DFT results

Ba3ZrSn2O9 (space group P4/mmm); DFT (PBEsol); calculated electronic band gap 1.47 eV
Al3As2P (space group #156), shear strain of +4.5% between the [11-20] and [0001] directions; GLLB-SC; calculated electronic band gap 2.23 eV